{"compound": "GdTi2Ni3Sn3", "space_group": "No. 156", "method": "r2SCAN meta-GGA", "formation energy [eV/atom]": -0.6}
{"compound": "LiNi2O4", "space_group": "R-3m", "method": "r2SCAN+U", "density [g/cm³]": 4.78, "energy above competing phases [meV/atom]": 26}
{"compound": "CaLu2UN4", "space_group": "No. 139", "method": "r2SCAN meta-GGA", "formation energy [eV/atom]": -1.8}
{"compound": "Mn2O3(OH)", "space_group": "No. 26", "method": "r2SCAN+U", "magnetic moment [μB/atom]": 0.0}
{"compound": "Na2Cr2SiO6", "space_group": "C2", "method": "DFT (PBE)", "density [g/cm³]": 3.84, "energy above competing phases [meV/atom]": 46, "cohesive energy [eV/atom]": 5.19}
{"compound": "Mg3SiS4Br2", "space_group": "No. 62", "method": "r2SCAN meta-GGA", "formation energy [eV/atom]": -1.4}
{"compound": "CaSc2ThO6", "space_group": "No. 11", "method": "r2SCAN meta-GGA", "volume [Å³/atom]": 13}
{"compound": "La5Mg3", "space_group": "Cmmm", "method": "DFT (PBE)", "formation energy [eV/atom]": 0.0}
{"compound": "YCo4B4", "space_group": "P42/nmc", "method": "r2SCAN meta-GGA", "shear modulus [GPa]": 113, "Young's modulus [GPa]": 293}
{"compound": "RbB(OH)4", "space_group": "No. 82", "method": "r2SCAN meta-GGA", "electronic permittivity by r2SCAN": 2.30}
{"compound": "NiCoF4", "space_group": "No. 109", "method": "r2SCAN+U", "volume [Å³/atom]": 11}
{"compound": "TmScTeS2", "space_group": "No. 12", "method": "r2SCAN meta-GGA", "formation energy [eV/atom]": -2.0}
{"compound": "TiN2", "space_group": "No. 140", "method": "r2SCAN meta-GGA", "density [g/cm³]": 5.10, "cohesive energy [eV/atom]": 5.66, "states at Fermi level [per eV per atom]": 0.13}
{"compound": "Li3Ni2SbO6", "space_group": "No. 12", "system": "double counting: following, kelvin: 600", "method": "PBEsol+DMFT at 600 K, paramagnetic", "paramagnet's gap by DMFT [eV]": 4.3, "paramagnet's largest lasting local moment along one axis by DMFT [μB]": 1.9, "largest instantaneous local moment along one axis by DMFT [μB]": 1.92}
{"compound": "Gd8O5N4H2", "space_group": "No. 160", "method": "r2SCAN meta-GGA", "density [g/cm³]": 8.50, "energy above competing phases [meV/atom]": 45, "cohesive energy [eV/atom]": 6.14}
{"compound": "GeVF6", "space_group": "No. 148", "method": "r2SCAN+U", "remark": "the magnetic order is undecided", "largest atomic moment [μB]": 2.31, "magnetisation [T]": 0.36, "lead of parallel spins over the best other order [meV per magnetic atom]": -0.2}
{"compound": "KCaCrF6", "space_group": "No. 146", "method": "r2SCAN+U", "remark": "the magnetic order is undecided", "magnetic moment [μB/atom]": 0.0}
{"compound": "RbHg5Cl11", "space_group": "C2/m", "method": "r2SCAN+D3", "density [g/cm³]": 5.25, "energy above competing phases [meV/atom]": -6}
{"compound": "TlSbO2", "space_group": "C2/c", "method": "r2SCAN+rVV10", "density [g/cm³]": 7.47, "cohesive energy [eV/atom]": 3.93}
{"compound": "FeCoPd2", "space_group": "No. 139", "method": "r2SCAN meta-GGA", "calculated band gap [eV]": 0.0}
{"compound": "rock-salt LaTe", "space_group": "Fm-3m", "method": "DFT (PBE)", "magnetic moment [μB/atom]": 0.0}
{"compound": "NaCuS", "space_group": "No. 70", "method": "r2SCAN meta-GGA", "density [g/cm³]": 3.19, "energy above competing phases [meV/atom]": 73, "cohesive energy [eV/atom]": 3.38}
{"compound": "As", "space_group": "No. 10", "method": "r2SCAN meta-GGA", "magnetic moment [μB/atom]": 0.0}
{"compound": "Na2Sr(OH)2S·6H2O", "space_group": "No. 99", "method": "r2SCAN+rVV10", "volume [Å³/atom]": 9}